r2SCAN+rVV10 predicts that AgTi2Si2N5 in P-3m1 has a D$_{calc}$ of 4.84 g/cm³, an E$_{coh}$ of 5.98 eV per atom and a DOS at E$_{F}$ of 0.16 per eV per atom.
r2SCAN meta-GGA predicts that the Dy-Hg-Sn compound Dy$_{2}$Hg$_{2}$Sn in P4/mbm, tetragonal (remark: 4f moments left out) has a magnetization M of 0.0 μB per atom.
an independent-particle absorption spectrum (r2SCAN+rVV10, shifted to HSE06's gap) gives Na4SrP2 in R-3m an E(α = 1 μm⁻¹) of 1.62 eV, an IPA optical dielectric constant of 6.83, a variation of the optical absorption onset with polarisation of 0.09 eV and a calculated blueshift of the optical absorption onset from the electronic band gap of 0.08 eV.
r2SCAN+rVV10 predicts that the strontium mercury oxide SrHg$_{2}$O$_{2}$ in C2/m, monoclinic has a D$_{calc}$ of 8.85 g/cm³, an energy relative to competing phases of 22 meV atom⁻¹ and an E$_{coh}$ of 3.30 eV per atom.
r2SCAN meta-GGA gives nickelphosphide (Ni$_{3}$P) a DOS at E$_{F}$ of 0.535 per eV per atom.
r2SCAN meta-GGA predicts that the sodium thallium selenide NaTlSe$_{2}$ in R-3m, rhombohedral has a ΔH$_{f}$ of -0.7 eV per atom.
r2SCAN+rVV10 predicts that Ca$_{3}$Ge$_{2}$SnTe$_{6}$ in Pm, monoclinic has a volume per atom of 31 Å^3/atom.
r2SCAN meta-GGA predicts that the Zr-Ni-Bi compound Zr$_{6}$NiBi$_{2}$ in P-62m, hexagonal has a calculated bandgap energy of 0.0 eV.